Q: What does DFT-HSE06 give for a GaLaNi2(10-10) slab (R-3m, No. 166) (12.0 Å thick film)?
A: The vacuum work function is 3.57 eV.

Task: estimate the TASK result for a CaIn2Pd4(100) slab (P42/mnm, No. 136) (3.9 Å thick film).
Answer: vacuum work function 3.93 eV

Task: estimate the DFT-HSE06 result for a (110) surface slab of CoMo4Ta5 (with a thickness of about 9 Å).
Answer: vacuum work function 4.79 eV

Task: estimate the DFT (LDA) result for the (10-11) surface of Ni3Si4 (R-3m) (9.3 Å film).
Answer: vacuum work function 5.07 eV